Computed values

Crystal, Case, Theory, Remark, Harmonic vibrational wavenumber ν̃ [1/cm]
Q³ α-cristobalite SiO2(101) surface (4.9 SiOH nm⁻²), "band of the bend of OH bonded to Si (mixed with the motion of the slab's own bonds; the 3rd highest in wavenumber of 3 such; one mode per cell) at the reacting site after the step Ge-O-H* + HfCl4 → Ge-O-HfCl3* + HCl (earlier: GeCl4 binds at O-H and loses Cl as HCl, then H2O replaces the grafted group's Cl with OH, releasing HCl (three times)), supercell cross-section 1.6 nm²", rev-vdW-DF2, "such values missed their lab check in r2SCAN+rVV10; the product may have lower forms; less sure, as it couples to atoms that were held", 845